Simulation summary

compound & symmetry & functional & result \\
\hline
Hf1 Nb1 O6 Sr2 & No. 123 & DFT-r2SCAN & E_form -3.33 eV atom⁻¹ \\
B2 YRh & Pm-3m & DFT-PBEsol & compression modulus 122 GPa \\